PBEsol predicts that Si: the Si(001) surface with 1 C, 1 O and 2 H added, structure ccf191 has an E − E$_{initial}$ of -0.03 eV. PBEsol gives HfO2: the (−111) surface of monoclinic HfO2 with 1 O and 4 H added, structure 195c1b an E − E$_{initial}$ of -1.31 eV.